Simulation summary

- ZrAg5 (C2/m), Li substituting for Ag (next to 12 Ag), 1 in 30: PBEsol substitutional energy -0.67 eV
- ordered GaP0.125As0.875 (P2), Al_Ga center (site 3 of 4), site fraction 1/16: r²SCAN substitutional energy -0.35 eV
- Ca3Al2O6 (I4/mmm), S_O center (next to 1 Al), site fraction 1/30: r²SCAN (remark: doubtful) substitutional energy 3.32 eV
- Ti3Si (Cmcm), Al_Si center, site fraction 1/8: r2SCAN+SOC (remark: doubtful: it includes the strain energy of another functional's geometry) substitutional energy 0.80 eV
- HfTe3 (P2_1/m), Bi_Hf center, site fraction 1/8: optB88-vdW (remark: doubtful: it includes the strain energy of another functional's geometry) substitutional energy 3.07 eV
- cubic PdSe2, Nb_Pd center, site fraction 1/8: r²SCAN (remark: doubtful) substitutional energy -0.75 eV
- HfFePd6 (P6_3/mmc), Au_Pd center (site 2 of 2), site fraction 1/24: r2SCAN+rVV10 (remark: doubtful: it includes the strain energy of another functional's geometry) substitutional energy 0.27 eV
- Mg2NiCu3 (R-3m), Ca substituting for Mg, 1 in 8: PET-MAD-S 1.6 (machine-learned potential) substitutional energy 0.05 eV
- Pd2In3 (P-3m1), Sn substituting for Pd, 1 in 12: BEEF-vdW (remark: doubtful: it includes the strain energy of another functional's geometry) substitutional energy 1.87 eV
- ordered GaP0.875As0.125 (Fmm2), Se_P center (site 3 of 3), site fraction 1/14: PBEsol (remark: doubtful) substitutional energy 0.64 eV
- Fe2Si (P-62m), Cu_Fe center (13-fold site), site fraction 1/18: r²SCAN substitutional energy 0.70 eV
- YSi3 (I4/mmm), Ti_Y center (17-fold site), site fraction 1/8: SOGGA substitutional energy 1.45 eV
- Sr2Cu3InSn4 (C222), La substituting for Sr, 1 in 6: r2SCAN+SOC (remark: doubtful: it includes the strain energy of another functional's geometry) substitutional energy -0.52 eV
- SrRu2GeAs (I4mm), Au substituting for Ru, 1 in 10: r2SCAN+rVV10 substitutional energy 0.48 eV
- Sc7In (Fm-3m), Hf_Sc center (next to 2 In and 10 Sc), site fraction 1/28: PET-OMat-S (machine-learned potential) substitutional energy 0.23 eV
- Sb2Se2Te (R3m), Br_Se center (6-fold site), site fraction 1/14: r2SCAN+D3(BJ) substitutional energy 0.11 eV
- Sn5Ge8Si (Cm), Sb substituting for Sn (site 2 of 5), 1 in 15: vdW-DF3-opt2 substitutional energy 0.48 eV
- Sr2PtZn7 (C222), Ni_Zn center (site 4 of 5), site fraction 1/21: r2SCAN+rVV10 (remark: doubtful: it includes the strain energy of another functional's geometry) substitutional energy 0.40 eV
- TiV4W (F-43m), Ta_V center, site fraction 1/16: mBEEF (remark: doubtful: it includes the strain energy of another functional's geometry) substitutional energy 0.44 eV
- L12 FePd3, Bi_Fe center, site fraction 1/8: r2SCAN+rVV10 (remark: doubtful: it includes the strain energy of another functional's geometry) substitutional energy -0.14 eV
- NbW3S5Te3 (P3m1), Cl_Te center (site 1 of 3), site fraction 1/12: rVV10 (remark: doubtful: the cells may differ in a second way, such as a distortion that only some of them made, so their differences needn't come from the stated change) substitutional energy -0.71 eV
- AgZn2InTe4 (I-42m), Pb_In center, site fraction 1/4: LDA (remark: doubtful: it includes the strain energy of another functional's geometry) substitutional energy 1.03 eV
- ordered Mg0.75Hg0.25Se (Pmn2_1), Ag_Hg center, site fraction 1/4: r²SCAN substitutional energy 1.32 eV
- TiAu4 (C2/m), Li_Au center, site fraction 1/24: r²SCAN substitutional energy -0.67 eV
- Sn5Ge7 (P3), As_Ge center (next to 4 Sn), site fraction 1/21: LDA (remark: doubtful: it includes the strain energy of another functional's geometry) substitutional energy 0.01 eV
- Ba3Hf2ZrO9 (P-3m1), Cl_O center (next to 1 Hf and 1 Zr), site fraction 1/18: HSE06 (remark: doubtful: it includes the strain energy of another functional's geometry) substitutional energy 4.72 eV
- CsClF2 (C2/m), S_Cl center, site fraction 1/8: r²SCAN substitutional energy 0.81 eV
- Si2N2O (Cmc21), Na substituting for Si, 1 in 12: MS-B86bl (remark: doubtful: it includes the strain energy of another functional's geometry) substitutional energy 9.02 eV
- MgYPt2P2 (P6_3/mmc), Lu_Y center, site fraction 1/6: r2SCAN+SOC substitutional energy 0.40 eV
- Ca3Mg4Sc (P4/mmm), Ba substituting for Ca (next to 5 Ca, 8 Mg and 1 Sc), 1 in 12: HSE06 (remark: doubtful: it includes the strain energy of another functional's geometry) substitutional energy 0.24 eV
- ScRh2Pt (P4/mmm), Hf_Sc center, site fraction 1/8: r2SCAN+SOC (remark: doubtful: it includes the strain energy of another functional's geometry) substitutional energy -0.43 eV
- Li2MgCl4 (Cmmm), Ca_Mg center, site fraction 1/4: HSE06 (remark: doubtful: it includes the strain energy of another functional's geometry) substitutional energy -1.25 eV